First-principles data

| Compound | Symmetry | Functional | Volume [Å3/atom] |
|---|---|---|---|
| orthorhombic Hg₄ZnSe₄Te | Imm2 | Stillinger-Weber (force field) | 28.1 |